Computed values

When Bi substituting for Te (site 2 of 2) in Ge8SSe5Te2 (Pm) (1 in 4) is calculated with r²SCAN+rVV10, the a-axis lattice constant is 9.016 angstrom, the lattice parameter b is 3.876 angstrom, the c is 12.01 angstrom, the mean distance between the dopant and its 3 nearest neighbours is 2.781 angstrom and the change in average atomic volume is -0.682 %.

When As_Se (site 3 of 3) in Zr2TiSe3Te3 (P3m1) (1 in 12) is calculated with r²SCAN+D3(BJ), the a-axis lattice constant is 3.811 angstrom, the c is 19.03 angstrom, the mean distance between the dopant and its 3 nearest neighbours is 2.665 angstrom and the change in average atomic volume is -1.448 %.